{"compound": "B2 CoTi", "space_group": "Pm-3m", "system": "(110) surface, 8.4 Å film", "method": "vdW-DF2", "remark": "doubtful: it includes the strain energy of another functional's geometry", "E_surf [J/m²]": 1.71}